First-principles data

[r²SCAN] FeCo3B4 (space group Cmc2_1) (remark: doubtful: it includes the strain energy of another functional's geometry): alloy formation enthalpy from the Pnma parent compounds FeB and CoB = 33.05 meV per atom
[HSE12s] CePd2In (space group P63/mmc), (10-10) surface, 8.0 Å film: net spin moment = 0.28 μ_B/atom
[r²SCAN] UCrC2 (space group Pnma), B incorporated on the C sublattice (BC) (6-fold site), 1 out of 16: unit-cell edge length a = 5.480 angstrom, lattice parameter b = 3.134 angstrom, cell length c = 10.69 angstrom, mean distance between the dopant and its 6 nearest neighbours = 2.337 angstrom, volumetric strain based on volume per atom = 0.545 %
[GGA-PBEsol] MgRhZn (space group I4/mmm), (001) surface, d_slab = 20.4 Å: work function φ = 3.83 eV
[r²SCAN] D03 triiron silicide: unit-cell edge length a = 5.624 angstrom [observed: a = 5.67 Å (gupeiite)]
[LDA] CdClI (space group P2_1/m) (remark: doubtful: it includes the strain energy of another functional's geometry): E_f = -1.04 eV/atom
[GGA-PBEsol] HfCrRuAl (space group F-43m), (110) surface, 19.8 Å film: calculated E_gap = 0.00 eV
[GGA-PBEsol] Ag8SbP2 (space group C2/m): E_f = 0.11 eV/atom